Calculated properties

optB86b-vdW predicts that orthorhombic PbGeS2 (Pmc21, orthorhombic) has a formation energy from the elements of -0.5 eV per atom. r2SCAN meta-GGA predicts that cubic Zr4Pd2N (Fd-3m, cubic) has a formation energy from the elements of -1.0 eV per atom. r²SCANh gives tetragonal Cu4ZrTe4 (I-42m, tetragonal) a formation energy from the elements of -0.5 eV per atom. DFT (PBEsol) predicts that gold has a formation energy from the elements of 0.0 eV per atom.